orthorhombic LaGaO3 in Pnma, wavelength: 193, thickness: 2000, diameter: 50, bias: 3, gap: HSE06, bands: hse06 | AMSET (on HSE06's bands) | mobility of electrons in the photodiode: 80.4 cm²/(V s) | mobility of holes in the photodiode: 7.4 cm²/(V s)
cubic YIr₃B in Pm3̄m, no. 221 | r2SCAN+rVV10 | bulk modulus: 243 GPa
monoclinic CsBi in P2₁/c, no. 14 | r2SCAN+rVV10 | magnetic moment: 0.00 μB per atom
tetragonal Na₃Au₂ in P4₂/mnm, no. 136 | DFT (r2SCAN) | magnetic moment: 0.00 μB per atom
trigonal Ta₂AgB₃ in P3̄m1, no. 164 | r2SCAN+rVV10 | volume: 11.3 Å³ per atom
orthorhombic Te₂SO₇ in Pmn2₁, no. 31 | r2SCAN+D4 | formation energy: -1.25 eV per atom
NiCd in Fd-3m | r2SCAN, Reuss's bound at 300 K | Reuss bulk modulus at 300 K by r2SCAN: 98.1 GPa
Ba3YRuO6 in R-3c | DFT (r2SCAN) | shear modulus: 49 GPa | Young's modulus: 128 GPa
monoclinic TlPbTa₂O₅F₃ in P2₁/c, no. 14 | DFT (r2SCAN) | formation energy: -2.73 eV per atom
orthorhombic AlMoO₄ in Cmmm, no. 65 | r2SCAN+U | largest atomic moment: 0.52 μB | magnetisation: 0.00 T | lead of parallel spins over the best other order: -46 meV per magnetic atom
rhombohedral Ge₉Si in R3m, no. 160 | hybrid DFT (HSE06) | computed band gap: 0.87 eV
Hf3Mo in R-3m | DFT (r2SCAN) | magnetic moment: 0.00 μB per atom
tetragonal Na₅Ba₂Te₂ in P4/nmm, no. 129 | DFT (r2SCAN) | computed band gap: 0.00 eV
trigonal LaCuZnP₂ in P3m1, no. 156 | DFT (r2SCAN) | bulk modulus: 90 GPa
tetragonal AlGeTaO₆ in P4₂nm, no. 102, (1 1 0) surface plane | DFT (r2SCAN) | ionization energy: 7.54 eV
monoclinic Pb₂TiPoO₆ in C2/m, no. 12 | hybrid DFT (HSE06) | formation energy: -1.57 eV per atom
KIrO2 in R-3m, (0001) surface | DFT (r2SCAN) (remark: may be polar) | surface energy: 1.80 J/m²
chalcopyrite CuGaTe2 in I-42d, (111) surface | r2SCAN+rVV10 (remark: may be polar) | surface energy: 0.61 J/m²
cubic MgCd₇Te₈ in F4̄3m, no. 216 | r2SCAN+rVV10 | density: 5.52 g/cm³ | energy above competing phases: 1 meV/atom | cohesive energy: 2.53 eV/atom
orthorhombic ZnTiO₃ in Ima2, no. 46 | DFT (r2SCAN) | volume: 11.1 Å³ per atom
BaAu2SiTe4 in I222 | r2SCAN+rVV10 | formation energy: -0.58 eV per atom
hexagonal Y₃CuSnS₇ in P6₃, no. 173 | hybrid DFT (HSE06) | computed least direct gap: 2.55 eV
Ag2TaNbO6 in R3 | hybrid DFT (HSE06) | computed least direct gap: 3.66 eV | computed band gap with spin-orbit coupling: 3.53 eV | density: 7.96 g/cm³ | energy above competing phases: 28 meV/atom
Ga3Al9O17 in Cm, temperature: 300 | Boltzmann equation in PET-MAD, on a structure that the potential relaxed and DFT didn't | share of the lattice thermal conductivity that is tunnelling between modes at 300 K by the Boltzmann equation in a learned potential: 19.96 % | share of the heat-carrying phonons' scattering that is by four-phonon collisions at 300 K by the Boltzmann equation in a learned potential: 6.1 % | free path beyond which half of the heat is carried at 300 K by the Boltzmann equation in a learned potential: 8.8 nm | lattice thermal conductivity along a at 300 K by the Boltzmann equation in a learned potential: 4.84 W/(m K) | lattice thermal conductivity along b at 300 K by the Boltzmann equation in a learned potential: 4.37 W/(m K) | lattice thermal conductivity along c at 300 K by the Boltzmann equation in a learned potential: 1.67 W/(m K)
triclinic ZnAl₃GeN₅ in P1, no. 1 | DFT (r2SCAN) | electronic permittivity: 4.67 | lowest optical vibration at Γ: 156 cm⁻¹ | highest vibration at Γ, with the longitudinal shift: 880 cm⁻¹ | mean frequency of the polar vibrations: 543 cm⁻¹
trigonal Mo₂Tc₅Ge₂ in P3m1, no. 156 | DFT (r2SCAN) | volume: 14.4 Å³ per atom
WSi in P-6m2 | DFT (r2SCAN) | formation energy: -0.04 eV per atom
MgZnAsI in P-3m1, temperature: 300 | Boltzmann equation in PET-MAD, on a structure that the potential relaxed and DFT didn't | mean lattice thermal conductivity at 300 K by the Boltzmann equation in a learned potential: 1.78 W/(m K) | lattice thermal conductivity in its best direction at 300 K by the Boltzmann equation in a learned potential: 2.43 W/(m K) | mean lattice thermal conductivity with one isotope of each element at 300 K by the Boltzmann equation in a learned potential: 1.79 W/(m K) | mean width of the phonons, as a share of their frequency, at 300 K by the Boltzmann equation in a learned potential: 5.09 % | share of the lattice thermal conductivity that is tunnelling between modes at 300 K by the Boltzmann equation in a learned potential: 10.39 % | share of the heat-carrying phonons' scattering that is by four-phonon collisions at 300 K by the Boltzmann equation in a learned potential: 7.2 %
Li5Ag3Mg4Ge4Te16 in P-4 | hybrid DFT (HSE06) | computed band gap: 1.61 eV
RaIn4Se7 in Pmn21 | DFT (r2SCAN) | density: 5.52 g/cm³ | energy above competing phases: 17 meV/atom | cohesive energy: 3.39 eV/atom
tetragonal La₄Bi₂Sb in I4̄2d, no. 122, (2 1 1) surface plane | DFT (PBEsol) | surface energy: 0.90 J/m²
cubic LuAlO₃ in Ia3̄, no. 206 | DFT (r2SCAN) | shear modulus: 94 GPa | Young's modulus: 241 GPa